Simulation summary

Task: estimate the RPBE on r2SCAN geometries result for one impact of a neutral 75 eV Ar atom on initially bare Si(100), with buckled dimers (p(2×2)), after adding 13.5 F per nm² (incident along the normal, aimed at a point 0.1 Å from the middle of the widest gap between the top atoms, on a line that passes 1.44 Å from F 0.5 Å below the top and 0.89 Å from Si 3.5 Å below the top, slab at 0 K) (remark: not checked against measurements; the slab is thin for this impact; one trajectory, not a mean).
Answer: long-term energy change, relaxed Ar-bearing slab and sputtered species at rest, relative to the intact slab plus the free Ar projectile 9.68 eV